Relaxed structures from a DFT study of the gas-phase protolysis MoOCl4 + CH3SH → MoO(CH3S)Cl3 + HCl

They can include metastable forms and fragments. Learned potentials proposed many of the starting structures.

A free molecule (1 C, 3 Cl, 3 H, 1 Mo, 1 O and 1 S atoms, singlet), relaxed in ωB97X-D3(BJ):
10
pbc="F F F"
Mo 0.556 -1.312 0.055
C -0.399 1.765 -0.096
H -1.027 1.432 -0.937
H -0.912 1.557 0.856
H -0.189 2.838 -0.184
S 1.157 0.874 -0.133
Cl -0.431 -1.156 -2.013
Cl -0.168 -0.864 2.188
Cl -0.669 -3.253 0.267
O 2.084 -1.882 -0.002

The reactants' complex (1 C, 4 Cl, 4 H, 1 Mo, 1 O and 1 S atoms, singlet), relaxed in ωB97X-D3(BJ):
12
pbc="F F F"
Mo -1.753 0.135 -0.053
Cl -1.875 1.955 1.312
Cl -0.994 -1.079 1.735
Cl -0.908 -1.511 -1.423
Cl -1.74 1.547 -1.858
O -3.322 -0.32 -0.064
C 1.981 -0.42 0.395
H 1.945 -0.428 1.491
H 1.586 -1.369 0.011
H 3.016 -0.262 0.066
S 0.952 0.956 -0.144
H 1.112 0.797 -1.466
